Calculated properties

Crystal, Symmetry, Functional, Remark, Result
LuOH, R-3m, r2SCAN+D3(BJ), -, directionally averaged hole effective mass (harmonic mean) 0.823 mₑ
KScTe2, "R-3m, rhombohedral", r2SCAN+D3(BJ)-ATM, -, directionally averaged hole effective mass (harmonic mean) 0.308 mₑ
CsHS3, "P21, monoclinic", GGA-PBEsol, doubtful, directionally averaged hole effective mass (harmonic mean) 2.542 mₑ
Ba4Te3O, "Pm-3m, cubic", mTASK, doubtful, directionally averaged hole effective mass (harmonic mean) 2.032 mₑ
ordered RbLaS0.5Se1.5, "P3m1, trigonal", GGA-PBEsol, -, directionally averaged hole effective mass (harmonic mean) 0.818 mₑ; G_Hill 19.92 GPa; Young's modulus (Voigt–Reuss–Hill average) 50.35 GPa; single-crystal elastic constant C11 66.81 GPa; single-crystal elastic constant C12 24.59 GPa
SrSnN2, "I-42d, tetragonal", GGA-PBEsol, -, directionally averaged hole effective mass (harmonic mean) 0.599 mₑ; highest Γ-point phonon frequency of the simulation cell 652.5 cm^-1
LiAg2SbS4, "I-4, tetragonal", r2SCAN meta-GGA, -, directionally averaged hole effective mass (harmonic mean) 0.679 mₑ
AlClIBr, "P1, triclinic", HSE06+D3(BJ), doubtful, directionally averaged hole effective mass (harmonic mean) 2.668 mₑ
LiLu2NbO6, "R3, rhombohedral", TASK, doubtful, directionally averaged hole effective mass (harmonic mean) 2.501 mₑ
BiAsSeTe2, "R-3m, rhombohedral", SCAN+rVV10, doubtful: the gap is so narrow that the bands may be inverted, directionally averaged hole effective mass (harmonic mean) 0.162 mₑ
ordered Sc0.25In0.5Al0.25N, "P2/m, monoclinic", TM, -, directionally averaged hole effective mass (harmonic mean) 0.459 mₑ
K2HgSiSSe3, "Cm, monoclinic", r2SCAN meta-GGA, doubtful, directionally averaged hole effective mass (harmonic mean) 1.070 mₑ